r2SCAN predicts that Sc2ZrCo (110) (space group Pnma, orthorhombic) (spin-unpolarized) has an E_vac − E_F of 3.7 eV.
r2SCAN+rVV10 gives Na2ReO3 (space group P21/m, monoclinic) a calculated band gap E_g of 1.5 eV.